Simulation summary

Compound  Symmetry  System  Method  Net magnetic moment [μB/atom]
1T-VSe2  -  -1% uniaxial strain parallel to [0001]  rVV10  0.26
Fe2 Ga1 Y2  Immm, No. 71  lattice fixed to that of Y2Ru2Ga  HSE06 hybrid DFT  0.93